According to rev-vdW-DF2//r2SCAN+rVV10, the reaction Hf* + 4 F* + HNMe2(g) → Hf vacancy + HfF3(NMe2)(g) + HF(g) at a top Hf atom (originally bonded to 5 F and 1 O) on amorphous HfO2 with 6.7 F per nm² (1.19 nm² cell) (remark: r2SCAN+rVV10 missed its lab check on which materials etch; one patch of a glass that a learned potential made; the surface is metastable, as it has a lower form) has an overall reaction energy per atom removed of 4.46 eV.